DFT results

Q: What does DFT-HSE06 give for the (11-20) surface of TaNbC (P3m1) (4.7 Å film) (remark: doubtful: it includes the strain energy of another functional's geometry)?
A: The γ_surf is 3.5 J/m^2.

Q: What does DFT-r2SCAN give for ordered Ta0.5Nb0.5NiAl2 (010) (Cm, monoclinic) (9.4 Å film)?
A: The γ_surf is 1.9 J/m^2.

Q: What does HSE12s give for Pd2PtHf (100) (I4/mmm, tetragonal) (7.9 Å film) (remark: doubtful: it includes the strain energy of another functional's geometry)?
A: The γ_surf is 1.9 J/m^2.

Task: estimate the WC result for AlGa2Sr2 (010) (C2/m, monoclinic) (6.9 Å film) (remark: doubtful: it includes the strain energy of another functional's geometry).
Answer: γ_surf 0.9 J/m^2